DFT results

Q: What does rev-vdW-DF2 give for the reaction Zr(CH3O)(MeCp)2(CH3)(g) + 3 SiH2I2(g) → ZrSi2(s) + MeCpH(g) + cyclo[C(CH2)CHCHCHCH](g) + SiI4(g) + 1/2 C2H4(g) + HCHO(g) + 3 H2(g) + 2 HI(g) (MeCpH: 1-methylcyclopentadiene) (remark: this method missed its lab check, putting depositions too far uphill)?
A: The reaction energy without zero-point or thermal corrections is 5.54 eV, the reaction free energy at 200 °C with each gas at 1 bar is 1.73 eV, the reaction free energy at 300 °C with each gas at 1 bar is 1.05 eV and the reaction free energy at 400 °C with each gas at 1 bar is 0.37 eV.

Task: estimate the optB88-vdW//rev-vdW-DF2 result for the reaction MoO2(acac)2(g) + H2(g) → Mo(s) + 6 CO(g) + 4 CH4(g) (acac: acetylacetonate) (remark: this method missed its lab check, putting depositions too far uphill).
Answer: reaction energy without zero-point or thermal corrections 6.16 eV, reaction free energy at 200 °C with each gas at 1 bar -0.22 eV, reaction free energy at 300 °C with each gas at 1 bar -1.44 eV and reaction free energy at 400 °C with each gas at 1 bar -2.64 eV

Task: estimate the r2SCAN+rVV10//rev-vdW-DF2 result for the reaction WBr5(g) + 5/2 H2(g) → W(s) + 5 HBr(g) (remark: this method missed its lab check, putting depositions too far uphill).
Answer: reaction energy without zero-point or thermal corrections 0.99 eV, reaction free energy at 200 °C with each gas at 1 bar -0.12 eV, reaction free energy at 300 °C with each gas at 1 bar -0.34 eV and reaction free energy at 400 °C with each gas at 1 bar -0.55 eV

Q: What does RPBE//rev-vdW-DF2 give for the reaction 4 [Al(N(CH3)2)3]2(g) + TaBr5(g) → Al3Ta(s) + 5 Al(N(CH3)2)2Br(g) + 7 HN(CH3)2(g) + 7 CH3NCH2(g) (remark: this method missed its lab check, putting depositions too far uphill)?
A: The reaction energy without zero-point or thermal corrections is 8.80 eV, the reaction free energy at 200 °C with each gas at 1 bar is -4.01 eV, the reaction free energy at 300 °C with each gas at 1 bar is -6.48 eV and the reaction free energy at 400 °C with each gas at 1 bar is -8.93 eV.

Task: estimate the optB88-vdW//rev-vdW-DF2 result for the reaction Hf(CH3)2Cp2(g) + SiCl4(g) + 9 H2(g) → HfSi(s) + 9/2 C2H4(g) + 3 CH4(g) + 4 HCl(g) (remark: this method missed its lab check, putting depositions too far uphill).
Answer: reaction energy without zero-point or thermal corrections 1.26 eV, reaction free energy at 200 °C with each gas at 1 bar 0.97 eV, reaction free energy at 300 °C with each gas at 1 bar 0.71 eV and reaction free energy at 400 °C with each gas at 1 bar 0.48 eV

Task: estimate the RPBE//rev-vdW-DF2 result for the reaction 5 MoCl5(g) + 37/4 SiH2Cl2(g) → Mo5Si3(s) + 25/4 SiCl4(g) + 37/2 HCl(g) (remark: this method missed its lab check, putting depositions too far uphill).
Answer: reaction energy without zero-point or thermal corrections -4.65 eV, reaction free energy at 200 °C with each gas at 1 bar -10.10 eV, reaction free energy at 300 °C with each gas at 1 bar -11.16 eV and reaction free energy at 400 °C with each gas at 1 bar -12.22 eV

Q: What does optB88-vdW//rev-vdW-DF2 give for the reaction NiCp2(g) + SiCl4(g) + 3 H2(g) → NiSi(s) + 2 CpH(g) + 4 HCl(g) (remark: this method missed its lab check, putting depositions too far uphill)?
A: The reaction energy without zero-point or thermal corrections is 1.30 eV, the reaction free energy at 200 °C with each gas at 1 bar is 0.53 eV, the reaction free energy at 300 °C with each gas at 1 bar is 0.34 eV and the reaction free energy at 400 °C with each gas at 1 bar is 0.16 eV.

Task: estimate the RPBE//rev-vdW-DF2 result for the reaction Co(iPr-dad)2(g) + Si2H6(g) → CoSi2(s) + 4 CH3CCH(g) + 4 HCN(g) + 9 H2(g) (iPr-dad: 1,4-diisopropyl-1,4-diazabutadiene) (remark: this method missed its lab check, putting depositions too far uphill).
Answer: reaction energy without zero-point or thermal corrections 11.68 eV, reaction free energy at 200 °C with each gas at 1 bar -0.83 eV, reaction free energy at 300 °C with each gas at 1 bar -3.00 eV and reaction free energy at 400 °C with each gas at 1 bar -5.18 eV